{"formula": "orthorhombic uranic oxide", "sg": "P2₁2₁2₁, #19", "case": "(100) surface, 10.4 Å slab", "xc": "PBEsol+U", "electron affinity [eV]": 4.43}
{"formula": "orthorhombic Cd₃S₂Te", "sg": "Imm2, #44", "case": "(100) surface, 4.3 Å slab", "xc": "HISS+SOC", "electron affinity [eV]": 3.26}
{"formula": "PtOF₂", "case": "Se-on-F substitution (2-fold site) in a sheet, 1-in-16 replacement", "xc": "SOGGA", "remark": "doubtful", "electron affinity [eV]": 7.01}
{"formula": "hexagonal K₄MgCdSn₂", "sg": "P6̄m2, #187", "case": "(112̄0) surface, 13.0 Å slab", "xc": "HSE06", "electron affinity [eV]": 2.88}
{"formula": "Be2SnSiP4", "sg": "I-4", "case": "(100) surface, 5.2 Å film", "xc": "LDA", "electron affinity [eV]": 4.69}
{"formula": "orthorhombic Ca₂MgO₃", "sg": "Immm, #71", "case": "(001) surface, 4.9 Å slab", "xc": "rMS-RPBEl", "electron affinity [eV]": 1.18}
{"formula": "Hf2ZrSe4Te2", "sg": "Cm", "case": "sheet, 1 layer", "xc": "TASK", "electron affinity [eV]": 4.47}
{"formula": "Sr3SeTe2", "sg": "Immm", "case": "(100) surface, 9.1 Å film", "xc": "r2SCAN", "electron affinity [eV]": 2.17}
{"formula": "InGa5TeSe5", "case": "sheet", "xc": "r²SCAN+rVV10", "remark": "doubtful", "electron affinity [eV]": 3.72}
{"formula": "rhombohedral In₄P₃Sb", "sg": "R3m, #160", "case": "(112̄0) surface, 4.3 Å slab", "xc": "SCAN+rVV10", "electron affinity [eV]": 3.58}
{"formula": "tetragonal BaMg₂Bi₂", "sg": "I4/mmm, #139", "case": "(101) surface, 4.4 Å slab", "xc": "r2SCAN", "electron affinity [eV]": 2.98}
{"formula": "monoclinic VPt₄S₃Se₇", "sg": "Cm, #8", "case": "nanosheet, N = 2 layers", "xc": "r2SCAN", "remark": "doubtful", "electron affinity [eV]": 5.22}
{"formula": "monoclinic W₂Se₃Te", "sg": "P2/m, #10", "case": "nanosheet, N = 2 layers", "xc": "HSE06+D3(BJ)", "electron affinity [eV]": 3.27}
{"formula": "B3 lithium chloride", "case": "(110) surface, 7.7 Å slab", "xc": "PBEsol", "electron affinity [eV]": 1.71}
{"formula": "CaMnCl₆", "case": "nanosheet", "xc": "HSE06", "electron affinity [eV]": 5.94}
{"formula": "monoclinic BiSb₃Se₄Te₂", "sg": "Cm, #8", "case": "nanosheet, 1 layer thick", "xc": "r²SCAN+D3(BJ)", "electron affinity [eV]": 4.58}
{"formula": "monoclinic Bi₅SbS₄Te₅", "sg": "Cm, #8", "case": "nanosheet, N = 2 layers", "xc": "r²SCAN+D3(BJ)", "remark": "doubtful", "electron affinity [eV]": 4.64}
{"formula": "RbNaZnS2", "sg": "C2/c", "case": "(100) surface, 10.1 Å film", "xc": "MS1", "electron affinity [eV]": 2.82}
{"formula": "monoclinic SnGeSe₂", "sg": "P2₁/m, #11", "case": "nanosheet, N = 2 layers", "xc": "HISS", "electron affinity [eV]": 3.41}
{"formula": "LaTaN2O", "sg": "P21/m", "case": "(010) surface, 5.8 Å film", "xc": "PBEsol", "electron affinity [eV]": 2.00}
{"formula": "orthorhombic BaHOBr", "sg": "Pnma, #62", "case": "(010) surface, 4.3 Å slab", "xc": "r2SCAN", "electron affinity [eV]": 1.79}
{"formula": "monoclinic HfTiS₄", "sg": "C2/m, #12", "case": "nanosheet, N = 2 layers", "xc": "HSE06+D3", "electron affinity [eV]": 5.41}
{"formula": "orthorhombic RaAg₂SiSe₄", "sg": "I222, #23", "case": "(100) surface, 10.3 Å slab", "xc": "MVS", "remark": "doubtful: the cells may differ in a second way, such as a distortion that only some of them made, so their differences needn't come from the stated change", "electron affinity [eV]": 3.50}
{"formula": "rhombohedral Ag₂TeCl₆", "sg": "R3̄, #148", "case": "nanosheet, N = 2 layers", "xc": "HSE06+D3(BJ)", "electron affinity [eV]": 4.23}